Calculated properties

1. short-circuited Pt(111)/wurtzite Al₀.₆₇Sc₀.₃₃N(0001)/Pt(111) capacitor, 8 cation planes thick, ordered alloy with zigzag chains of the rarer cation, fcc Pt strained to fit the film, abrupt single-domain model, with Ta in place of the metal of the electrode's first plane at its top interface, polarized away from the top interface, planes counted from the interface that the polarization points away from: r²SCAN+rVV10 (remark: not checked against measurements; an electrode reconstructed) out-of-plane polar cation-anion offset in cation plane 7 0.54 Å, out-of-plane polar cation-anion offset in cation plane 8 0.60 Å
2. α-GaN, silicon-calcium pair (Si_Ga–Ca_Ga), net spin moment: 1 μB for charge +1, 0 μB for charge 0: DFT-r2SCAN (remark: one charge would lose its carrier to a band; such barriers missed their lab check, and real ones can be far lower) classical capture barrier from the configuration-coordinate curves (hole capture at charge 0) 0.13 eV
3. aqueous-phase scission of the yttrium–oxygen bond in Y(OH)₂(H₂O)-OY(OH)₂(H₂O) (a molecular model for Y₂O₃) by the HF₂⁻ ion, 1 M etchant, 3 more waters treated explicitly, bond from the metal to the incoming group forms first: B3LYP-D4/C-PCM (remark: this method missed its lab check; the metal has fewer neighbors than in many solids, so may react far more easily than its film; the metal may hold too few waters; ωB97M-V's barriers on metals are below measured ones; forms with a further bridge, which can be much lower, were left out) Gibbs energy rise at 25 °C (between the two points that set ωB97M-V's barrier) 38.4 kJ/mol
4. surface reaction CH₃NC(CH₂)N* → CH₂CN* + CH₃N* on η2 CuAl(001) (Al/Cu termination, b < c < a setting): optB88-vdW//rev-vdW-DF2 (remark: not checked against measurements) reaction energy (each species adsorbed separately) 0.47 eV
5. Ta₅N₆ (space group P6₃/mcm), molybdenum interstitial: RPBE on r²SCAN geometries (remark: not checked against measurements) solution energy (against bulk Mo) 2.90 eV
6. single Co adatom on the Ni(100) surface: transition-state theory on RPBE (remark: the same calculation in r2SCAN+rVV10 missed its lab check on barriers) rate per path of hopping in the easiest direction (25 °C) 1.2 s⁻¹, rate per path of hopping in the easiest direction (100 °C) 400 s⁻¹, rate per path of hopping in the easiest direction (250 °C) 310000 s⁻¹, rate per path of hopping in the easiest direction (400 °C) 1.2e+07 s⁻¹
7. S-substituted bixbyite Y₂O₃(111) (9.3 O per nm² replaced by S, starting from the bare surface), surface unit cell of 1.94 nm²: RPBE//r²SCAN+rVV10 (remark: a rebuilt layer, which a real surface needn't reach) shift of the vacuum level from the unmodified surface (against the potential deep in the slab) 1.50 eV
8. bilayer of ZrSSe (S-Zr-Se from the bottom) on ZrSSe (Se-Zr-S from the bottom) sliding from AcB CbA to AcB AcB stacking, stacking order: bottom → top, anions: uppercase: r²SCAN+rVV10 (remark: not checked against measurements) lattice constant (fixed at the lone layer's) 3.733 Å, magnitude of the electrostatic potential step across a lone ZrSSe layer on this lattice 0.072 V, interlayer binding energy (in AcB AcB stacking) 16.78 meV/Å², sliding barrier (out of AcB AcB stacking) 25.17 meV per unit cell, sliding barrier per area (out of AcB AcB stacking) 2.086 meV/Å², sliding barrier (out of AcB CbA stacking) 4.27 meV per unit cell
9. HfO₂ on In₃GaZn₂O₈ (both amorphous), In atom (bonded to 6 O at 2.14 to 2.37 Å; 2.9 Å from the defect's centre; 2.0 Å into the amorphous In3GaZn2O8 from the interface) at an O vacancy with added H (charge +3; 1.1 Å into the amorphous In3GaZn2O8 from the interface) in a stack: PBEsol ΔSCF on HSE06 geometries (remark: atoms' shifts narrowly missed their lab check; one small model of the interface; includes a wider rearrangement of the stack; atoms move off their sites; the passivant doesn't stay bonded at the defect) core-level In 3d binding-energy shift (relative to the mean line inside the amorphous In3GaZn2O8 without the defect) 0.74 eV, initial-state part of the In 3d shift (relative to the mean line inside the amorphous In3GaZn2O8 without the defect) 0.78 eV, final-state (screening) part of the In 3d shift (relative to the mean line inside the amorphous In3GaZn2O8 without the defect) -0.04 eV
10. gaseous WOF2, name: difluorooxotungsten: G0W0@ωB97X-D3(BJ)//ωB97X-D3(BJ) (remark: not checked against measurements) binding energy of occupied level 7 (counted from the highest, with levels of like energy grouped) 17.6 eV, binding energy of occupied level 8 (counted from the highest, with levels of like energy grouped) 18.1 eV, binding energy of occupied level 9 (counted from the highest, with levels of like energy grouped) 29.3 eV, binding energy of occupied level 10 (counted from the highest, with levels of like energy grouped) 37.3 eV
11. the gas-phase dissociation La(NH2)(OiPr)2 → La(NH2)(OiPr) + OiPr: PBE0-D3(BJ)//ωB97X-D3(BJ) (remark: not checked against measurements) bond dissociation energy at 0 K 4.54 eV
12. MgZnSe₂ (space group P4̄m2), substitutional arsenic impurity at the selenium site, ordered alloy: DFT-HSE06 (remark: not checked against measurements) emission width at 300 K (electron capture at charge 0) 0.42 eV
13. cubic SrTiO₃ (Pm-3m) with F/(F+O) = 4.17% (2.1×10²¹ cm⁻³), periodic charge-neutral doping, pristine r2SCAN lattice constants, SOC not included: LAK on r²SCAN geometries (remark: not checked against measurements; forms that distort the whole host were lower) dopant scattering potential for electrons (rms matrix element times cell volume, between states 0.80 Å⁻¹ apart and 0.09 eV from the band edge) 13 eV Å³
14. loss of H⁺ from [Mg(H₃SiO₄)(H₂O)₅]⁺ to give [Mg(H₃SiO₄)(OH)(H₂O)₄] in water, ligand, in any protonation state: silicate: r²SCAN-D4/SMD//B3LYP-D4 with 12 explicit outer waters (remark: the same calculation in ωB97M-V/SMD missed its lab check; the method's mean absolute error on like measurements is 2.6 log units) pKa at 25 °C 7.2
15. a-InGaZnO₄ cooled at a rate of 270 × 10¹² K/s, O atom (of a hydroxyl; neighbours Zn at 1.94 Å (which has 4 O), Zn at 2.03 Å (4 O), In at 2.49 Å (4 O); H at 0.979 Å; 0.98 Å from the defect) at interstitial H (charge -1; as a hydroxyl; nearest metals Zn at 2.3 Å, Zn at 2.4 Å, In at 3.0 Å, Ga at 3.0 Å and In at 3.0 Å): HSE06 on r²SCAN geometries (remark: such values missed their lab check; a learned potential made the glass; metals trap two of the electrons, and in HSE06 such forms are almost never as stable as charge +1) quadrupole coupling C_Q of ¹⁷O -5.52 MHz, field-gradient asymmetry η 0.34
16. Al₃Sc (space group Pm3̄m), randomly placed Ta atoms on Sc sites, concentration 48% on the scandium sublattice, 12.0 per 100 sites overall, frozen ions, orientationally averaged: PBEsol + Kubo-Greenwood residual resistivity 32.7 μΩ cm, residual resistivity per defect concentration 2.7 μΩ cm per % of sites
17. (NH₂ + H)/AlN(101̄0) at a coverage of one NH₂ on each surface Al and one H on each surface N, reaction N-H* + ZrCl4 → N-ZrCl3* + HCl (first ligand exchange), 0.93 nm² surface cell: HSE06-D3(BJ)//r²SCAN+rVV10 (remark: not checked against measurements; other bonds change too) reaction energy (from the separated reactants to the separated products) -0.83 eV, reaction energy (from the separated reactants to the adsorbed products, before desorption) -2.57 eV, desorption energy of the gaseous product 1.74 eV
18. Ru(cyclo[CCHCHCHCH]) adsorbed on Ru/Si-terminated CsCl-type RuSi(110) precovered with 14.4 Si per nm², 0.97 nm² surface supercell: rev-vdW-DF2 (remark: this method missed its lab check on clean surfaces; the surface itself rearranges; the layer rearranges into a higher form than its reference, and a lower one may exist; an adsorbed state may be short-lived) formation energy (against Ru(s), CH4(g) and H2(g)) 5.27 eV, change in adsorption energy from the clean surface (positive if weaker) -0.98 eV
19. N substituting for O near the SiO₂/Al₀.₂₅Ga₀.₇₅N interfaces on both polar faces, 1.3 Å into amorphous SiO₂ from interface 1 (metal-polar Al₀.₂₅Ga₀.₇₅N(0001)/SiO₂), site bonded to 1 Ga and 2 Si: DFT-HSE06 (remark: one site in one model; this method missed its lab check) isotropic N-14 hyperfine coupling of the atom with the most spin (charge state 0) 32.6 MHz
20. amorphous In-Zn oxide (In:Zn = 1:1), O atom (bonded to 3 In and 1 Zn at 2.00 to 2.26 Å), defect-free, quenched sample 5: LAK on r²SCAN geometries (remark: such values missed their lab check; a learned potential made the glass) quadrupole coupling C_Q of ¹⁷O -1.90 MHz
21. polar Pca2₁ Hf₀.₅Zr₀.₅O₂ containing Pr on 12.5% of cation sites together with compensating O-site vacancies on 3.12% of O sites, fully relaxed Hf₁₄Zr₁₄Pr₄O₆₂ supercell, one special quasi-random structure: DFT-r2SCAN mean static permittivity (at fixed strain) 25.3, static permittivity along the long axis a (at fixed strain) 21.7, static permittivity along b (at fixed strain) 26.0, static permittivity along the polar axis c (at fixed strain) 28.2
22. amorphous Si₂N₂O surface with 1.7 NH₂/nm², 3.4 OH/nm² and 3.4 NH/nm², etch step (*NH)(*O)Si(OH)2 + H2O(g) → (*NH)Si(OH)3 + *OH (H2O breaking the Si-O back bond; once the site has reacted with 1 H2O), at the Si atom initially coordinated to three O at 1.62, 1.63 and 1.66 Å and one N at 1.71 Å, breaking the 1.66 Å bond, 1.18 nm² supercell: RPBE//r²SCAN+rVV10 (remark: not checked against measurements; its edge-sharing tetrahedra may be unusually reactive; one patch of a glass that a learned potential made; one site of one small amorphous model; the surface is metastable, as it has a lower form) reaction energy (from the separated reactants to the product) 0.47 eV
23. anion-doped polar o-Hf₀.₅Zr₀.₅O₂ with 3.12% of the anion sites occupied by N and 1.56% of the O sites vacant as charge compensation, Hf₁₆Zr₁₆O₆₁N₂ SQS supercell, one configuration, matched to the polar phase's (111) plane at -2% biaxial strain, own lowest-energy orientation: HSE06 on r²SCAN+rVV10 geometries (remark: not checked against measurements) computed band gap (counting any defect levels) 4.7 eV
24. (Zn, Hf)-codoped Al₀.₇₅Sc₀.₂₅N in the rocksalt structure (4.17% and 4.17% of cation sites, respectively), fully relaxed Al₃₂Sc₁₂Hf₂Zn₂N₄₈ supercell, one special quasi-random structure: DFT-r2SCAN (remark: the same calculation in r2SCAN+rVV10 missed its lab check) energy relative to the wurtzite phase 193.3 meV per formula unit
25. NiSi (space group Pnma), Pt-H pair (Pt on Ni's site and interstitial H), MnP prototype, 96-site cell, d = 3.73 Å, non-overlapping host neighbour shells, H neighbours: 3 Ni + 2 Si: DFT-r2SCAN shortest H-Ni distance 1.67 Å
26. the gas-phase addition WO2Cl2 + HCOOH → WO(HCOO)(OH)Cl2: ωB97X-D3(BJ) transition-state entropy at 298 K and 1 bar (relative to the separated reactants, singlet path, step 2 of 2) -182.5 J/(mol K), zero-point contribution to the transition-state enthalpy (relative to the separated reactants, singlet path, step 2 of 2) 2.0 kJ/mol
27. HfZrO₄ (space group Pc), tantalum-magnesium pair (Ta_Hf–Mg_Hf), polar orthorhombic phase, Hf and Zr in alternate (001) planes, charge -2, spin 1/2, about C1 symmetry, nucleus: Ta with 7 O at 2.01 to 2.31 Å, part of the defect and with the most spin: DFT-HSE06 (remark: transition-metal guests' couplings missed their lab check; the orbital term is left out, and may be large; the isotropic part lacks core polarization; in a test radical the isotropic part was over 25% off the all-electron value) axial ¹⁸¹Ta hyperfine coupling b (A∥ = a + 2b) -75.3 MHz
28. the aqueous cleavage of the Si-O bond of Si(OH)3-OSi(NH2)3 (a cluster model of silicon oxynitride) by water (helped by H3PO4), 3 further explicit waters, etchant at 1 mol/L, an alternative to the lowest path found, associative path: ωB97M-V/SMD//B3LYP-D4 (remark: this method missed its lab check) Gibbs energy barrier at 25 °C (largest rise from the reactants or any minimum reached first) 81.7 kJ/mol
29. vacuum-separated HfO₂ (112) slab containing 8 cation planes and constructed from the tetragonal structure (space group P42/nmc), orientation given for a 3.6 × 3.6 × 5.2 Å bulk cell, each surface carrying 2 adsorbed H₂O per 36 Å²: PBEsol on r²SCAN+rVV10 geometries (remark: not checked against measurements; it may have no barrier to the lower form; sensitive to the arrangement of H; only metastable) magnitude of the difference between its faces' vacuum levels 0.02 eV
30. rearranged form of fluorinated hexagonal La2O3(0001), with F, after adsorbing 3.3 HF per nm², removal of one surface atom as LaF3(g), 1.20 nm² cell: HSE06//r²SCAN+rVV10 (remark: not checked against measurements; a rebuilt layer, which a real surface needn't reach; an upper bound) removal energy (at the easiest site found, with any ligands taken from the surface) 4.09 eV
31. bare W(110) surface, surface W atom (bonded to H and 10 W, and to C and Mo of the adsorbate; 0.1 Å above the adsorbate-free surface's top heavy atom) beside intact adsorbed Mo(C6H6)2, surface concentration Γ = 0.88 nm⁻²: RPBE ΔSCF on r²SCAN+rVV10 geometries (remark: its lab check passed, but had no case like this; partly dissociated, with a bond stretched by over 18%) core-level W 4f7/2 binding energy (from the Fermi level, calibrated to one measured line) 31.35 eV, core-level W 4f7/2 binding-energy shift (relative to the substrate's own line) -0.05 eV
32. HfS₂ (P-3m1) with 4.17% of the Hf sites occupied by V (6.2×10²⁰ cm⁻³), layered bulk, neutral dopants in a periodic supercell, undoped r2SCAN+rVV10 lattice parameters, without SOC: TASK on r²SCAN+rVV10 geometries (remark: not checked against measurements) computed change in the band gap on doping (between the host-like band edges) -0.021 eV